First-principles data

Formula  Space group  Case  Functional  Remark  Theoretical electronic band gap [eV]
AlRh3La2  R-3m  -  DFT-PBEsol  -  0.00
GaBP2  P3m1  ε_biax = +3% in the (0001) plane, all other strains zero  HSE12s  -  0.99
In5ZrMg2  C222  -  DFT-r2SCAN  -  0.00
InPdRuMg  F-43m  ε_biax = -2.4% in the (111) plane, all other strains zero  r²SCAN-L  -  0.00
VTa3Hf2C4  C2  -  DFT-r2SCAN  -  0.00
ScSbSeTe2  C2/m  -  HSE12s  -  1.29
ordered In0.5Ga0.5S  R3m  +0.5% axial strain in the [0001] direction  r²SCAN+D3(BJ)  -  1.57
ordered Mg0.5Hg0.5O  C2/c  -  DD-r²SCANH  -  4.13
Cs2GeSeTe  P2_1/m  -  optB88-vdW  -  0.82
Mg2OsRuO8  P2  -  DFT-HSE06  doubtful  0.79
C5N4  R3c  at 0.5 gigapascals  rVV10  -  5.53
ordered PbCdSe0.5Te1.5  Pm  -  DD-r²SCANH  -  1.51